First-principles data

HSE06 on r2SCAN+rVV10 geometries predicts that polar orthorhombic ZrO$_{2}$ (space group 29) with a cation-site Ti fraction of 6.25% (uniform switching through the tetragonal structure, (111) film, ε$_{biax}$ = -2%, one quasirandom Zr$_{30}$Ti$_{2}$O$_{64}$ cell) (remark: not checked against measurements) has a switching barrier E$_{b}$ of 21.4 meV per formula unit.